{"compound": "gaseous WF2(NH2)⁻", "system": "triplet, anion of: amidodifluorotungsten", "method": "PBE0-D3(BJ)//ωB97X-D3(BJ)", "remark": "the singlet is spin-contaminated, so the true gap may differ much", "singlet–triplet electronic energy gap (ES − ET) [eV]": 0.24}
{"compound": "bare Mo(110)", "system": "reaction OctSH → C8H17S* + H* (by S-H scission; OctSH = 1-octanethiol), 1.54 nm² cell, gas at 10 Pa", "method": "transition-state theory on rev-vdW-DF2//r2SCAN+rVV10", "remark": "this method missed its lab check on sticking probabilities; an upper limit; no saddle was found", "log10 of the site-normalised net rate (s⁻¹) at 150 °C, parallel reactions not considered": 4.3, "log10 of the site-normalised net rate (s⁻¹) at 250 °C, parallel reactions not considered": 4.3, "log10 of the site-normalised net rate (s⁻¹) at 350 °C, parallel reactions not considered": 4.2, "log10 of the site-normalised net rate (s⁻¹) at 450 °C, parallel reactions not considered": 4.2}
{"compound": "(10-10) 180° domain wall in wurtzite Ga₀.₉₁₇In₀.₀₈₃N", "system": "zigzag IDB* wall, 1 random configuration, cell size 216 sites", "method": "PBEsol on r2SCAN+rVV10 geometries", "remark": "not checked against measurements", "domain wall formation energy per unit area [mJ/m²]": 296, "mean Eb for domain wall motion by one step, wall kept flat [mJ/m²]": 546}
{"compound": "amorphous InGaZnO4 of low density (5.53 g/cm³)", "system": "Zn atom (bonded to 5 O; 3.65 Å from the defect) at an O vacancy holding one H (charge +1; as H on metal; the missing O was bonded to 3 In and 1 Zn; nearest metals In at 1.8 Å, In at 2.5 Å, In at 2.8 Å, In at 2.9 Å and Zn at 3.0 Å)", "method": "LAK on r2SCAN geometries", "remark": "such values missed their lab check; a learned potential made the glass", "QCC C_Q for Zn-67 [MHz]": -4.7}
{"compound": "Cl abstraction from SiClN(C(CH₃)(NCH₃))(CH₃)* by the Si-terminated CoSi₂(111) surface to give SiN(C(CH₃)(NCH₃))(CH₃)* and Cl*", "method": "RPBE//rev-vdW-DF2", "remark": "not checked against measurements", "ΔE_rxn (species adsorbed separately) [eV]": -0.29}
{"compound": "InAs (space group F-43m) doped with 6.6×10²⁰ cm⁻³ Cd occupying 3.7% of the In sublattice", "system": "regular array of uncharged dopant atoms, r2SCAN+rVV10-optimized cell of the undoped host, spin-orbit effects omitted", "method": "DFT (r2SCAN)", "remark": "the same calculation in HSE06 missed its lab check", "rigid-band blue shift of the absorption edge of the undoped host at the same hole density [eV]": 0.431, "optical hole mass with EF shifted rigidly in the undoped host bands to give the same hole count [m_e]": 0.478, "unscreened plasmon energy of the undoped host at matched hole density in the rigid-band approximation (RBA) [eV]": 1.38}
{"compound": "Si(NHSiH₃)₂F-NHSiH₃ + N(CH₃)₄⁺/OH⁻ reaction in water (Si–N cleavage, silicon nitride cluster model)", "system": "associative route in 1 M pre-associated etchant with 3 extra explicit solvent waters", "method": "ωB97M-V/C-PCM//B3LYP-D4", "remark": "this method missed its lab check", "ΔG of the reactant complex vs. separated reactants (25 °C) [kJ mol⁻¹]": 18.1, "activation free energy from the separated reactants to the first transition state (Si–O bond formation) at 25 °C [kJ mol⁻¹]": 32.5, "ΔG of the first intermediate (adduct) vs. separated reactants at 25 °C [kJ mol⁻¹]": -30.5, "relative free energy at 25 °C of the adduct formed as the second intermediate, with the sum of the isolated reactants set to zero [kJ mol⁻¹]": 17.3, "free energy of the third transition state (Si-N bond breaking with hydrogen transfer) with respect to the isolated reactants at 25 °C [kJ mol⁻¹]": 25.7, "product-complex free energy at 25 °C, referenced to the free reactants [kJ mol⁻¹]": -38.3}
{"compound": "amorphous In-Ga-Zn oxide (In:Ga:Zn = 3:1:2)", "system": "O atom (bonded to 4 In at 2.10 to 2.22 Å), defect-free, quenched sample 1", "method": "DFT (r2SCAN)", "remark": "such values missed their lab check; a learned potential made the glass", "¹⁷O quadrupole coupling C_Q (eQV_zz/h) [MHz]": -1.77, "asymmetry parameter of the nuclear quadrupole interaction": 0.38}